Simulation summary

tetragonal Na2AgCl3 (#139), neutral sodium vacancy (V_{Na}), 30-site supercell by r2SCAN+D4 (remark: doubtful) → total spin moment per cell 0.994 Bohr magnetons
trigonal Ga3NPAs (#156), silicon replacing arsenic (Si_{As}) (site 1 of 2), on 1 of 8 sublattice sites by HSE06 hybrid DFT (remark: doubtful) → total spin moment per cell 0.500 Bohr magnetons, maximum site-projected spin moment 0.071 Bohr magnetons
monoclinic Ag2Te3Mo3O16 (#5), neutral oxygen vacancy (V_{O}) (site 3 of 8), 24-site supercell by r2SCAN meta-GGA → total spin moment per cell 2 Bohr magnetons
tetragonal KCaAs (#129), neutral potassium vacancy (V_{K}), 24-site supercell by DFT-LDA → total spin moment per cell 0.925 Bohr magnetons, maximum site-projected spin moment 0.143 Bohr magnetons
rhombohedral Al5P2Sb3 (#160), neutral antimony vacancy (V_{Sb}) (site 1 of 3), 70-site supercell by SCAN+rVV10 (remark: doubtful: the moment doesn't fit the electron count, so bands are partly filled on this k-mesh) → total spin moment per cell 0.752 Bohr magnetons, maximum site-projected spin moment 0.047 Bohr magnetons
zinc-blende indium(III) antimonide, gadolinium replacing indium (Gd_{In}), x_Gd = 25% by rev-vdW-DF2+U → total spin moment per cell 7 Bohr magnetons, maximum site-projected spin moment 6.923 Bohr magnetons
NaPbIrH6 (F-43m), Ni substituting for Ir, 1 in 4 by TASK → total spin moment per cell 1 Bohr magnetons, maximum site-projected spin moment 0.417 Bohr magnetons
orthorhombic lanthanum manganite, nickel replacing manganese (Ni_{Mn}), on 1 of 8 sublattice sites by GGA-PBEsol (remark: doubtful: the moment doesn't fit the electron count, so bands are partly filled on this k-mesh) → total spin moment per cell 27.52 Bohr magnetons, maximum site-projected spin moment 3.272 Bohr magnetons
GdCuO2 (P63/mmc), In substituting for Gd, 1 in 8 by GGA-PBEsol → total spin moment per cell 49 Bohr magnetons, maximum site-projected spin moment 6.840 Bohr magnetons
monoclinic Ga4AlP2Sb3 (#8), selenium replacing phosphorus (Se_{P}) (next to 1 Al and 3 Ga), on 1 of 6 sublattice sites by HSE06 hybrid DFT (remark: doubtful) → total spin moment per cell 0.000 Bohr magnetons, maximum site-projected spin moment 0.000 Bohr magnetons
In6GaAlP8 (R3m), neutral P vacancy (site 4 of 8), 48-atom cell by r2SCAN meta-GGA (remark: doubtful: the moment doesn't fit the electron count, so bands are partly filled on this k-mesh) → total spin moment per cell 0.875 Bohr magnetons, maximum site-projected spin moment 0.119 Bohr magnetons
chalcopyrite zinc tin arsenide, molybdenum replacing tin (Mo_{Sn}), on 1 of 8 sublattice sites by rMS-RPBEl → total spin moment per cell 2.001 Bohr magnetons, maximum site-projected spin moment 1.534 Bohr magnetons